Q: What does SCAN+rVV10 give for Al(Mo) (site 3 of 3) in a sheet of W2Mo3S2Se8 (site fraction 1/6) (remark: doubtful)?
A: The total spin magnetic moment of the cell is 1 Bohr magnetons.

Task: estimate the r²SCAN+D3(BJ)-ATM result for Cl substituting for O in ScOF in P41212 (12.5% Cl).
Answer: total spin magnetic moment of the cell 1 Bohr magnetons and largest local magnetic moment (spin contribution) 0.296 Bohr magnetons